Calculated properties

Calculations on the reaction Ti(cyclo[CCHCHCHCH])(CH3)2(Cp)* → Ti(CH3)2(Cp)* + cyclo[CCHCHCHCH]* on Si-terminated C54-TiSi2(111) with optB88-vdW//rev-vdW-DF2 (remark: the same calculation in rev-vdW-DF2 missed its lab check; the path may rise further; only an estimate, as no saddle converged) yield an activation barrier relative to the adsorbed reactant of 0.90 eV.

With r2SCAN+rVV10, we obtain for a C atom (bonded to 3 H and Al) of intact adsorbed AlMeCl2 on amorphous SiO2 with 4.1 OH per nm² (coverage 0.69 per nm²) (remark: one small patch, and a learned potential made the glass; the surface is metastable, as it has a lower form) an internuclear distance of the carbon-hydrogen bond of 1.09 Å, an internuclear distance of the carbon-aluminum bond of 1.93 Å and a height along the surface normal, measured from the adsorbate-free slab's topmost heavy atom of 2.2 Å.

With LC-ωPBE-D3(BJ)/SMD//B3LYP-D4, we obtain for aqueous-phase Ge–O bond cleavage by H2O in the Ge(OH)₃-OSi(OH)₃ model cluster for the oxide of SiGe (extra explicit H2O: 3, medium: pure water, mechanism: associative) (remark: this method missed its lab check; in ωB97M-V/SMD it lies below a neighboring minimum, so is no barrier from that side) a G(TS1) − G(separated reactants) for Ge–O formation at 25 °C of 24.4 kJ/mol, a G_rel of the 2nd TS (2 H transfers, T = 25 °C, zero at isolated reactants) of 46.2 kJ/mol and a G_rel of the 3rd TS (H transfer, T = 25 °C, zero at separated reactants) of 47.1 kJ/mol.

Calculations on Si–N bond cleavage in Si(OH)₃-NHSi(CH₃)₃ (a cluster model of SiCN) by HF₂⁻ in aqueous solution (3 extra explicit H2O, [etchant] = 1 M, associative pathway) with LC-ωPBE-D3(BJ)/SMD//B3LYP-D4 (remark: this method missed its lab check; the change with temperature is unreliable; ωB97M-V's Si-N barriers are far below those from measured etch rates) yield a log10 of the reaction rate per bond in 1/s from the Eyring equation at 80 °C with 1 M etchant of 4.0.

With one-shot HSE06 on r2SCAN+rVV10 orbitals and geometries, we obtain for free-standing rs-MgO(210) (bulk space group Fm-3m, thickness of 11 cation layers) (before adsorption) (remark: not checked against measurements; the k-mesh can miss a band edge) a mean electron affinity χ of the two faces, referenced to the bulk conduction band minimum of -0.14 eV.

Calculations on a C atom (in C5H5; bonded to H and 2 C, and to Ru of the surface; one of 4 alike) of the adsorbed product of the step RuCp2 → Ru(C5H5)* + C5H5* on pristine ruthenium (0001) substrate (surface coverage 0.99 nm⁻²) with RPBE ΔSCF on r2SCAN+rVV10 geometries (remark: its lab check passed, but had no case like this; the product may have lower forms) yield a C 1s core-level binding energy (CLBE, Fermi-level reference, aligned to one measured peak) of 284.03 eV.

With PBEsol on r2SCAN geometries, we obtain for Ta substituting for W in amorphous W₄N (averaged over sites) (remark: not checked against measurements; a learned potential made the glass; only 2 sites gave a value; sites were chosen for an easy hop of the host's atom) a dopant–vacancy pair binding energy, adjacent W vacancy, positive if attractive of 0.20 eV.

Calculations on the gas-phase dissociation CF3C≡CF → C3F3 + F (parent molecule: tetrafluoropropyne) with ωB97M-V//ωB97X-D3(BJ) (remark: not checked against measurements) yield a bond cleavage energy at 0 K of 4.98 eV.